With DFT-PBE, we obtain for the (100) surface of Ru2Ir in Immm (5.4 Å film) a work function Φ of 4.76 eV.
Calculations on Ge3CSi6 in Cm with AM05 (remark: doubtful: it includes the strain energy of another functional's geometry) yield an enthalpy of formation of 0.17 eV/atom.